First-principles data

Dissolved Y in OsAl (Pm-3m) (rich limits set by the pure elements or spontaneous vacancies, ignoring other compounds) was studied in optB86b-vdW on r2SCAN geometries (remark: the same calculation in r2SCAN missed its lab check; this route is in doubt), where its equilibrium activation energy of diffusion by Os vacancies, from its most stable site (Os-rich) equals 4.03 eV, its equilibrium activation energy of diffusion by Al vacancies, from its most stable site (Os-rich) equals 5.62 eV, its equilibrium activation energy of diffusion by Os vacancies, from its most stable site (Al-rich) equals 3.13 eV and its equilibrium activation energy of diffusion by Al vacancies, from its most stable site (Al-rich) equals 7.67 eV.